First-principles data

film of cubic ZnSe(110) on rhombohedral CuGaO2(01-12); r2SCAN+rVV10 with HSE06 band edges; valence band step from CuGaO2 to ZnSe 0.03 eV; conduction band step from CuGaO2 to ZnSe -0.06 eV
Ni(001) on top of Nb2O5(100) (B-type pentoxide structure); r2SCAN+rVV10; metal–substrate distance 1.68 Å
cubic LaTe(100)/orthorhombic ScAlN2(010) [wurtzite (10-10)]; r2SCAN+rVV10 (remark: this method failed a lab check: work of separation); work of separation (WoS) 1.13 J/m2
Tl(10-10)/ML phosphorene junction; r2SCAN+rVV10; unrelaxed W_sep 0.484 J/m2; interlayer spacing at the contact 2.946 Å; WF of the contact 3.674 eV; vacuum-level shift ΔE_vac upon sheet adsorption 0.677 eV
NaCl-type NdSb(100)/NaCl-type ThP(100); r2SCAN+rVV10; work of separation (WoS) 0.99 J/m2; shortest nearest-neighbour distance across the interface 3.18 Å; CPD 1.13 eV
Fm-3m Co2FeGa(110) on Pnma Bi2S3(100); r2SCAN+rVV10; shortest nearest-neighbour distance across the interface 2.19 Å; dipole potential step across the interface 0.13 eV
CoSi2(001)/Si0.5Ge0.5(001) interface with Ga substituted for Ge or Si, 2D concentration of 1.62×10¹⁴ atoms per cm²; DFT-r2SCAN (remark: another sort of site lies lower; the contact is strongly strained; an idealized interface; this method failed its lab check); interfacial segregation energy relative to bulk Si0.5Ge0.5 -0.45 eV; interfacial segregation energy relative to bulk CoSi2 -0.60 eV; partition energy in CoSi2 relative to Si0.5Ge0.5 0.14 eV
P63/mcm Sc5Ge3(0001) on P63/mmc Os(0001); r2SCAN+rVV10; work of separation (WoS) 3.84 J/m2; shortest nearest-neighbour distance across the interface 2.49 Å; CPD -1.22 eV